Computed values

r²SCAN+rVV10 predicts that the band of the twist of SiH2 bonded to C and Ge (mixed with the rock of CH3 bonded to Si; one mode per cell) at the reacting site after the step SiH3CH3(g) → SiH2CH3* + H* (at neighbouring atoms of two dimers in one row (bare Ge and bare Ge)) on clean Si(001)-2×1 (2.4 nm² cell) (remark: the product may have lower forms) has a harmonic wavenumber of 603 cm-1 and a harmonic wavenumber with D in place of H of 432 cm-1.
HSE06 on r²SCAN geometries gives an O atom (bonded to 2 In and 1 Zn; 3.80 Å from the defect) at an O vacancy holding one H (charge +1; as H on metal; the missing O was bonded to 1 Ga and 3 Zn; nearest metals Ga at 1.8 Å, Zn at 2.1 Å, Zn at 2.3 Å, Zn at 2.8 Å and Zn at 2.9 Å) in amorphous InGaZnO4 (cooled at 270 K/ps) (remark: such values missed their lab check; a learned potential made the glass) a quadrupole coupling C_Q of ¹⁷O of 5.59 MHz.
transition-state theory on r²SCAN+rVV10 predicts that the reaction N-H* + HfI4 → N-HfI3* + HI at a full inhibitor layer of acetylacetone (enol) (bound by Hacac + NH2* → C5H7O2* + NH3; 3.4 per nm²) on a-Si$_3$N$_4$ slab terminated by NH$_2$ (4.3 nm⁻²) and NH (4.3 nm⁻²) (in-plane cell area 1.16 nm², pressure of the gas 10 Pa) (remark: not checked against measurements; from a constrained structure, not a true saddle; its edge-sharing tetrahedra may be unusually reactive; one patch of a glass that a learned potential made; other bonds change too; the slab has a lower form; with estimated vibrations) has a log10 of the prefactor of the reaction from the adsorbed state in s⁻¹ (250 °C) of 13.1 and a log10 of the rate constant of the reaction from the adsorbed state in s⁻¹ (250 °C) of -43.0.
HSE06 on r²SCAN geometries predicts that an In atom (with a share of the trapped electrons; neighbours O at 2.06, 2.13, 2.25 and 2.27 Å; nearest metal Zn at 3.18 Å; 1.96 Å from the defect) at an O vacancy holding one H (charge -1; as H on metal; the missing O was bonded to 1 In, 1 Ga and 1 Zn; nearest metals In at 1.7 Å, In at 2.0 Å, In at 2.3 Å, Zn at 2.3 Å and Zn at 3.7 Å) in amorphous In-Ga-Zn oxide (In:Ga:Zn = 5:1:6) (remark: such values missed their lab check, which had only other elements; a learned potential made the glass; the structure isn't a minimum in HSE06; metals trap two of the electrons, and in HSE06 such forms are almost never as stable as charge +1) has a quadrupole coupling C_Q of ¹¹⁵In of 259 MHz and a field-gradient asymmetry η of 0.56.
hybrid DFT (HSE06) gives a substitutional fluorine impurity at the nitrogen site in hexagonal GaN (charge +1, spin 1/2, about Cs symmetry, nucleus: Ga with 3 N at 1.95 Å, with the most spin) (remark: this charge is never the stable one; the isotropic part lacks core polarization) a principal ⁶⁹Ga hyperfine value (smallest in size) of 1698 MHz, a principal ⁶⁹Ga hyperfine value (middle in size) of 1698 MHz and a principal ⁶⁹Ga hyperfine value (largest in size) of 1953 MHz.
binary-encounter-Bethe (BEB) theory on Hartree-Fock orbitals with an ωB97M-V threshold predicts that gaseous RhOBr (name: bromooxorhodium) (remark: not checked against measurements; its ionization threshold is unsure; Hartree-Fock's electronic state may differ from DFT's) has a total electron-impact ionization cross section at 70 eV of 9.82 Å², a total electron-impact ionization cross section at 100 eV of 9.64 Å², a total electron-impact ionization cross section at 200 eV of 7.85 Å², a total electron-impact ionization cross section at 500 eV of 4.74 Å² and a total electron-impact ionization cross section at 1000 eV of 2.91 Å².
hybrid DFT (HSE06) gives an O vacancy with added 2 H near the interface of amorphous HfO2 on amorphous In3GaZn2O8 (6.4 Å into the amorphous In3GaZn2O8 from interface 1) (remark: one site in one model; a lower structure may be missing; the passivant doesn't stay bonded at the defect; not checked against measurements) a binding energy (positive if bound) relative to 2 separate atoms of interstitial H 6.3 Å into the amorphous In3GaZn2O8 (Fermi level at the VBM of amorphous In3GaZn2O8) of -0.67 eV, a binding energy (positive if bound) relative to 2 separate atoms of interstitial H 6.3 Å into the amorphous In3GaZn2O8 (Fermi level at mid-gap of amorphous In3GaZn2O8) of -0.67 eV and a binding energy (positive if bound) relative to 2 separate atoms of interstitial H 6.3 Å into the amorphous In3GaZn2O8 (Fermi level at the CBM of amorphous In3GaZn2O8) of -0.67 eV.
ωB97M-V//r²SCAN+rVV10 gives SiH$_4$ adsorbed on bare 4H-SiC(11-20) (adsorbed as the whole molecule, 0.93 per square nanometre) (remark: the same calculation in r2SCAN+rVV10 missed its lab check; at best metastable, as a reacted form is lower in r2SCAN+rVV10) an adsorption energy (negative if bound) of -0.66 eV.
ωB97M-V/C-PCM//B3LYP-D4 gives aqueous-phase scission of the silicon–germanium bond in SiH$_2$(OH)-GeH$_3$ (a molecular model for SiGe) by the HF$_2$⁻ ion (plus 3 explicit H2O, etchant conc. 1 M, proceeding associatively) (remark: this method missed its lab check; ωB97M-V's barriers for Ge and SiGe are far above those from measured etch rates) a Gibbs energy barrier at 25 °C (largest rise from the reactants or any minimum reached first) of 51.6 kJ/mol and a log10 of the Eyring rate per bond in s⁻¹ (25 °C, 1 mol/L of etchant) of 3.7.
r²SCAN-D4//ωB97X-D3(BJ) gives the gas-phase dissociation Ir(C5Me5)(CO)2 → Ir(C5Me5)(CO) + CO (remark: not checked against measurements; a ground state's spin is unsure) a bond dissociation energy at 0 K of 3.01 eV.
hybrid DFT (HSE06) gives a substitutional germanium impurity at the nitrogen site in wurtzite AlN (P6$_3$mc) (charge +2, spin 3/2, about C3v symmetry, nucleus: Ge with 4 Al at 2.40 to 2.44 Å, part of the defect and with the most spin) (remark: the isotropic part lacks core polarization) a principal ⁷³Ge hyperfine value (smallest in size) of 4.81 MHz, a principal ⁷³Ge hyperfine value (middle in size) of 4.81 MHz and a principal ⁷³Ge hyperfine value (largest in size) of 5.78 MHz.
ωB97X-D3(BJ) gives gaseous BCl(NEtMe)⁻ (singlet, anion of: chloro(ethylmethylamido)boron) a zero-point energy of 3.108 eV.
r²SCAN+rVV10 gives layered hexagonal (held flat) ZnO with Mg on 16.7% of the cation sites (clamped to the wurtzite phase's (0001) plane at -1% biaxial strain, one quasi-random Zn40Mg8O48 cell) a volume per cation site of 21.05 Å³, a c/a ratio of 1.484 and a mean in-plane stress (positive if tensile) of -21.9 GPa.
r²SCAN+rVV10 predicts that yttrium-doped zinc blende Al$_{0.83}$Sc$_{0.17}$N, 8.33 at.% on the cation sublattice (cell and ions relaxed to zero stress, single Al$_{36}$Sc$_8$Y$_4$N$_{48}$ SQS cell) (remark: not checked against measurements) has an energy relative to the wurtzite phase of 90.0 meV per formula unit.
rev-vdW-DF2//r²SCAN+rVV10 predicts that the removal of one surface atom as MoO2Cl2(g) on Mo(110), with half a layer of O in threefold hollows (2×1), after adsorbing 7.2 Cl per nm² (1.12 nm² cell) (remark: not checked against measurements; a rebuilt layer, which a real surface needn't reach; an upper bound) has a removal energy (at the easiest site found, with any ligands taken from the surface) of 2.80 eV.
RPBE on r²SCAN+rVV10 geometries gives a shorted capacitor of polar (Pca21) Hf0.5Zr0.5O2 (111) between Ru(0001) electrodes (6 cation planes thick, ordered alloy, hcp Ru strained to fit the film, abrupt single-domain model, polarization counted from cubic fluorite, with 1/4 O added for each outermost cation at its top interface, polarized toward the top interface) (remark: not checked against measurements) a shift of the top interface's electron barrier from the stoichiometric interface's of -0.04 eV.